First-principles data

Crystal, Space group, Functional, net spin moment [μB per atom]
MgVI4, R-3m, PBE0, 0.50